Computed values

Formula	Symmetry	System	Theory	Remark	Result
WV₂HfO₁₀	P4	at 10 GPa	LDA	doubtful	harmonic average of the effective mass of holes over crystal directions 0.566 m₀
LaSiO	R-3m	-	PBEsol	-	formation enthalpy -2.19 eV/atom
InZr₃N	Pm-3m	-	PBEsol	-	formation enthalpy -0.99 eV/atom
ordered Hf₂NiAs₀.₇₅P₀.₂₅	Cm	-	PBEsol	-	formation enthalpy -0.89 eV/atom
HfCo₂Si₂	I4/mmm	+3% uniaxial strain along [110]	HSE06	-	density of states N(E) averaged over approximately E_F ± 0.2 eV 0.293 states/eV per atom
VRu3	I4/mmm	-	PBEsol	-	density of states N(E) averaged over approximately E_F ± 0.2 eV 1.097 states/eV per atom; mean carrier speed at the Fermi energy 4.303 10⁵ m/s
Ru2Co2Al7	C2/m	-	LDA+SOC	-	density of states N(E) averaged over approximately E_F ± 0.4 eV 0.560 states/eV per atom
SnCd₄STe₄	R-3m	-	HSE06	-	calculated bandgap 0.00 eV